| formula | case | functional | remark | binding energy (positive if bound) relative to a free NH radical (charge +1 before and after) [eV] |
|---|---|---|---|---|
| O vacancy with added NH near the interface of SiO2 on the polar faces of 4H-SiC (model 3) | 0.8 Å into the amorphous SiO2 from interface 1, the Si face (0001) of 4H-SiC against SiO2 | HSE06 hybrid DFT | one site in one model; the passivant doesn't stay bonded at the defect; its rebonding leaves an atom further out short of a bond; not checked against measurements | 5.50 |